4H-germanium in P63/mmc by HSEsol → calculated bandgap 0.57 eV
SrBaSbBr in R3m, using the BaSrSbI cell parameters by HSE06 → calculated bandgap 1.82 eV